Formula & Space group & Case & Functional & Remark & Defect–dislocation interaction energy at defect charge q = +1, with attraction counted as positive [eV] \\
\hline
cubic Si & Fd-3m & Cu on an interstitial site at the Shockley partial with a 30° angle between Burgers vector and dislocation line, Burgers vector 1/6⟨112⟩, line along ⟨110⟩, glide plane (111), core structure: glide set, with its core atoms paired along the line, one defect per 15.4 Å of line & dielectric-dependent r2SCAN hybrid on r2SCAN geometries & the same calculation in r2SCAN missed its lab check & 0.41 \\